With optB86b-vdW+SOC, we obtain for a (110)-oriented surface of CoV (No. 221) (8.1 Å film) a work function of 4.8 eV.
With optB86b-vdW, we obtain for a neutral Ga antisite on the Sc site in Sc6Ga2O (No. 225) (36-atom cell, from the pure elements) (remark: doubtful: it includes the strain energy of another functional's geometry) a formation energy of 0.5 eV.
Calculations on Ti-site Sn (next to 6 N) in TiMoCN (No. 164) (1 in 8) with DFT-PBEsol yield a substitution energy of 5.9 eV.
Calculations on a sheet of AgGeSeS2 (C2/m) (2 layers) with rVV10 yield a cleavage energy of 0.4 J/m².
With MS-PBEl, we obtain for the (010) surface of TiNi5 (Cmmm) (15.8 Å film) a work function of 4.4 eV.
With DFT-r2SCAN, we obtain for a (10-10)-oriented surface of TiNi3Zn2 (No. 164) (7.1 Å film) a mean distance to the nearest neighbour of 2.378 Å, a distance between the film's outermost nuclei of 5.803 Å and a shortest distance between two atoms of 2.255 Å.
With BLYP, we obtain for Li-site Pb in Na2Li2SrP2 (No. 166) (1 in 14) a calculated widest gap near the Fermi level of 0.989 eV and a calculated gap between filled and empty levels of 0.000 eV.
Calculations on a (010)-oriented surface of Ca2Pt2In (No. 15) (11.3 Å film) with DFT-HSE06 yield a calculated band gap of 0.0 eV.
With DFT-HSE06, we obtain for ordered CdS0.4Te0.6 (No. 44) a calculated widest gap near the Fermi level of 1.161 eV and a calculated gap between filled and empty levels of 1.161 eV.
Calculations on a (10-10)-oriented surface of Zr3CoNi2Al3 (No. 189) (5.9 Å film) with DFT-PBEsol yield a density of states within about 0.2 eV of the Fermi level of 1.026 states/eV per atom.
With HISS, we obtain for the (110) surface of LaScGa2 (Fm-3m) (10.0 Å film) (remark: doubtful: it includes the strain energy of another functional's geometry) a surface energy of 1.0 J/m².
With DFT-HSE06, we obtain for a (11-20)-oriented surface of CoNiCu2 (No. 160) (5.0 Å film) a density of states within about 0.2 eV of the Fermi level of 0.234 states/eV per atom, a spin polarisation near the Fermi level of 26.10 % and a largest spin moment on one atom of 2.277 μB.